Calculated properties

Q: What does DFT-r2SCAN give for Zn on Ti's site in amorphous Ti42Si8N50 (mean over sites) (remark: a learned potential made the glass)?
A: The QTAIM charge of Zn is 0.98 e, the volume of the Bader basin of Zn is 10.7 Å³, the μ(Zn) is 0 Bohr magnetons and the separation of the zinc atom from its closest neighbor is 1.98 angstrom.

Task: estimate the r²SCAN on r²SCAN+rVV10 geometries result for a surface Zn atom (bonded to 2 F and 2 O, and to Cl of the adsorbate; 1.2 Å below the adsorbate-free surface's top heavy atom) beside reacted AlCl3 (split into AlCl2 (on F and O) and Cl (on Zn)) on fluorinated wurtzite ZnO(10-10) (F coverage 11.9 nm⁻²) (coverage 0.75 per nm²) (remark: the surface is metastable, as it has a lower form; other products may be lower).
Answer: Zn Bader charge (ground state) 1.35 e and Bader charge on Zn in the core-hole state, including the charge of the hole 1.94 e